DFT results

* Ag1 Au1 Fr2 S2 (#12): r2SCAN theoretical band gap 2.06 eV
* Bi2Te2O7 (C2/m): PBEsol theoretical band gap 2.47 eV
* MgZnPbSnTe4 (P2/m): HSE06 theoretical band gap 0.00 eV
* Al1 Cu1 Ga2 Ir2 Ti3 (#38): HISS theoretical band gap 0.00 eV
* SnPb5S2Te4 (Cm): TASK theoretical band gap 1.49 eV
* Ba2 Hf1 Se4 (#139), +1.5% biaxial strain parallel to (001): r2SCAN theoretical band gap 0.80 eV
* ordered Mg0.5Hg0.5GeAs2 (#82), under uniaxial strain of +2.4% in the [001] direction: HSE06 theoretical band gap 0.65 eV
* Ag1 Cl6 Li1 Pb2 (#146): PBE0-1/3 theoretical band gap 6.05 eV